Computed values

Crystal  Case  Method  Remark  Result
5-atom Ta cluster on CH3-terminated Si(111), with one CH3 per top-layer Si atom  lowest form found, unreacted with the surface  r2SCAN+rVV10  this method missed its lab check; may include a change of the surface itself; rests on an intact structure that is metastable against reacting with the surface  binding energy per atom relative to isolated adatoms (positive = bound) 4.41 eV; E_(N−1) + E1 − EN (adsorbed clusters and isolated adatom) 6.21 eV
TiN(100)-supported Pt_6 cluster (bare support)  lowest form found, unreacted with the surface  PBEsol  the same calculation in r2SCAN+rVV10 missed its lab check; a larger cell may hold a lower, longer shape  binding energy per atom relative to isolated adatoms (positive = bound) 1.06 eV; E_(N−1) + E1 − EN (adsorbed clusters and isolated adatom) 1.79 eV; energy per atom relative to the bulk metal 1.03 eV; fragmentation energy into adsorbed clusters of 4 and 2 atoms 1.78 eV; fragmentation energy into adsorbed clusters of 3 and 3 atoms 1.40 eV